With r2SCAN, we obtain for the Hf3Zr2Fe2(1 0 0) surface [C2/m] (outermost layer Hf, subsurface Hf and Zr and, on the other side, outermost layer Hf, subsurface Zr) an average surface energy of 1.80 J m-2 and an isotropic part of the mean tensile surface stress of 1.3 N/m.
With r2SCAN, we obtain for the Zr5C4N(10-11) surface [R-3m] (outermost layer N, subsurface Zr and, on the other side, outermost layer Zr, subsurface C, Zr, C, Zr, C, Zr and C) an average surface energy of 3.53 J m-2 and an isotropic part of the mean tensile surface stress of -0.7 N/m.
Calculations on the Bi6MgNb3O18(0 0 1) surface [P1] (outermost layer 2 O, subsurface 2 Bi and, on the other side, outermost layer O, subsurface O and Nb2O) with r2SCAN yield an average surface energy of 0.64 J m-2 and an isotropic part of the mean tensile surface stress of 1.6 N/m.
Calculations on the (001) surface of MnAl3 [I4/mmm] (ending in 2 Al over MnAl and, on the other side, ending in MnAl over 2 Al) with r2SCAN yield an average surface energy of 1.43 J m-2 and an isotropic part of the mean tensile surface stress of 1.9 N/m.
Calculations on the La4RuAu3(1 0 0) surface [Pm] (outermost layer La, subsurface Ru and, on the other side, outermost layer LaAu, subsurface Au) with r2SCAN yield an average surface energy of 0.87 J m-2 and an isotropic part of the mean tensile surface stress of 1.2 N/m.
Calculations on the EuIn2P2(10-11) surface [P63/mmc] (outermost layer In (out of EuIn2), subsurface In, P and Eu and, on the other side, outermost layer P, subsurface EuIn (out of EuIn2) and In) with r2SCAN+rVV10 yield an average surface energy of 0.99 J m-2 and an isotropic part of the mean tensile surface stress of 0.7 N/m.
With r2SCAN+U, we obtain for the (001) surface of BaMoO3 [Cm] (ending in Mo over BaO3 and, on the other side, ending in 3 O over Ba) an average surface energy of 0.81 J m-2 and an isotropic part of the mean tensile surface stress of -1.2 N/m.
With r2SCAN, we obtain for the In3VO6(10-11) surface [R-3] (outermost layer O, subsurface In and, on the other side, outermost layer O, subsurface In, O and InO2) an average surface energy of 1.20 J m-2 and an isotropic part of the mean tensile surface stress of 2.6 N/m.
Calculations on the Ba7SrPd3(2 0 -1) surface [Cm] (outermost layer 3 Ba, subsurface Sr and, on the other side, outermost layer 4 Ba, subsurface 3 Pd) with r2SCAN+rVV10 yield an average surface energy of 0.30 J m-2, an energy per unit area to cleave the crystal of 37.0 meV Å⁻² and an isotropic part of the mean tensile surface stress of -0.2 N/m.
Calculations on the (100) surface of Ba2CaRuO6 [Fm-3m] (ending in CaRuO4 over O and, on the other side, ending in O over 2 Ba) with r2SCAN yield an average surface energy of 0.99 J m-2 and an isotropic part of the mean tensile surface stress of 1.2 N/m.
Calculations on the InSb2Se3(0001) surface [P-3m1] (outermost layer Sb, subsurface Sb and, on the other side, outermost layer Se, subsurface Sb) with r2SCAN+rVV10 yield an average surface energy of 0.16 J m-2, an energy per unit area to cleave the crystal of 20.6 meV Å⁻² and an isotropic part of the mean tensile surface stress of 0.6 N/m.
With r2SCAN, we obtain for the Cu3AsSe2S2(0 1 0) surface [Fmm2] (outermost layer Cu2Se2, subsurface CuAsS2 and, on the other side, outermost layer CuAsS2, subsurface Cu2Se2) an average surface energy of 0.31 J m-2 and an isotropic part of the mean tensile surface stress of 1.2 N/m.